Relaxed structures from a DFT study of perovskite SrTiO3 with 4 Ca for Sr in 8 formula units; one quasi-random cell, (111) film at +2% biaxial strain

They can include metastable forms, forms that only their symmetry keeps from distorting, and reference structures, such as a clean host or a free molecule. Many lattices were held, and may come from another functional. Learned potentials proposed many of the starting structures, and made any amorphous part.

A crystal, started in the perovskite structure (4 Ca, 24 O, 4 Sr and 8 Ti atoms), relaxed in PBEsol while clamped as a (111) film:
40
Lattice="7.8616 -0.0903 -0.1281 -0.019 7.7903 -0.1281 -0.019 -0.0903 7.7525" pbc="T T T"
Ca 3.864 3.893 -0.113
O 6.193 7.673 1.546
O 0.121 2.214 1.632
O 0.08 5.513 1.56
Ti 1.877 5.805 1.742
O 1.798 7.701 1.748
Ti 1.945 2.026 1.844
Ti 5.801 5.839 1.753
Ti 5.775 1.884 1.853
O 2.415 3.835 1.866
O 5.67 3.778 1.884
O 4.005 1.546 2.052
O 4.011 6.03 2.056
O 6.219 1.739 3.713
Sr 7.774 3.776 3.667
Ca 3.856 4.083 3.729
O 1.816 5.729 3.727
O 6.223 5.755 3.655
Ca 3.516 -0.053 3.791
O 1.842 1.843 3.789
Sr -0.004 -0.013 3.862
O 4.006 5.994 5.309
O 3.993 1.505 5.468
O 5.681 3.734 5.484
Ti 5.762 1.845 5.614
O 2.405 3.791 5.64
Ti 5.805 5.791 5.562
Ti 1.874 5.759 5.713
O 6.185 7.627 5.683
O 1.797 7.659 5.663
Ti 1.932 1.983 5.764
O 0.11 2.155 5.986
O 0.078 5.469 5.964
Ca 7.386 3.728 7.543
O 5.643 5.495 7.539
Sr 3.93 -0.103 7.649
O 5.72 1.92 7.588
O 2.34 5.67 7.6
Sr 0.027 0.045 7.729
O 2.309 1.843 7.662

A crystal, started in the perovskite structure (4 Ca, 24 O, 4 Sr and 8 Ti atoms), relaxed in r2SCAN+rVV10 while clamped as a (111) film:
40
Lattice="7.8713 -0.0949 -0.1226 -0.0185 7.795 -0.1226 -0.0185 -0.0949 7.7672" pbc="T T T"
Ca 3.884 3.884 -0.111
O 0.116 2.204 1.638
O 0.083 5.536 1.569
O 6.183 7.681 1.561
Ti 1.941 2.015 1.849
Ti 1.888 5.8 1.755
Ti 5.804 5.829 1.771
O 1.815 7.713 1.759
Ti 5.788 1.876 1.862
O 2.399 3.838 1.87
O 5.686 3.784 1.893
O 4.011 1.572 2.07
O 4.014 6.023 2.055
O 6.218 1.74 3.726
Sr 7.796 3.772 3.684
Ca 3.86 4.009 3.746
O 1.818 5.739 3.738
O 6.223 5.764 3.67
Ca 3.545 -0.062 3.802
O 1.844 1.86 3.797
Sr 0.004 -0.017 3.869
O 4.008 5.981 5.333
O 3.999 1.529 5.472
O 5.694 3.737 5.504
Ti 5.774 1.833 5.635
Ti 5.805 5.778 5.579
O 2.39 3.791 5.658
Ti 1.885 5.753 5.727
O 6.174 7.631 5.704
O 1.812 7.668 5.676
Ti 1.93 1.97 5.783
O 0.106 2.143 5.997
O 0.081 5.486 5.973
O 5.716 1.927 7.608
Ca 7.42 3.723 7.566
O 5.659 5.503 7.561
O 2.33 5.673 7.619
Sr 3.941 -0.114 7.673
Sr 0.026 -0.001 7.746
O 2.31 1.846 7.678

A crystal, started in the perovskite structure (4 Ca, 24 O, 4 Sr and 8 Ti atoms), relaxed in LDA while clamped as a (111) film:
40
Lattice="7.7665 -0.0925 -0.1163 -0.0316 7.7056 -0.1163 -0.0316 -0.0925 7.6817" pbc="T T T"
Ca 3.816 3.833 -0.099
O 0.055 5.463 1.549
O 6.093 7.598 1.516
O 0.092 2.19 1.615
Ti 1.859 5.729 1.74
Ti 5.714 1.851 1.839
Ti 1.918 1.986 1.832
O 2.383 3.799 1.827
Ti 5.723 5.755 1.755
O 1.755 7.629 1.783
O 5.59 3.747 1.913
O 3.941 1.534 2.05
O 3.937 5.969 2.058
O 6.139 5.72 3.638
O 6.138 1.696 3.691
Sr 7.658 3.728 3.651
Ca 3.784 4.004 3.708
O 1.771 5.634 3.704
Ca 3.476 -0.055 3.762
Sr 0.002 -0.018 3.822
O 1.804 1.869 3.761
O 3.926 5.931 5.268
O 3.924 1.494 5.42
O 5.6 3.702 5.41
Ti 5.721 5.705 5.528
Ti 5.697 1.809 5.573
O 2.37 3.754 5.628
O 1.751 7.587 5.587
Ti 1.9 1.943 5.717
Ti 1.851 5.683 5.664
O 6.077 7.552 5.682
O 0.077 2.13 5.943
O 0.048 5.415 5.925
O 5.604 1.946 7.531
Ca 7.284 3.68 7.49
O 5.539 5.405 7.485
O 2.288 5.639 7.543
Sr 3.905 -0.11 7.581
O 2.262 1.79 7.6
Sr 0.047 0.007 7.657
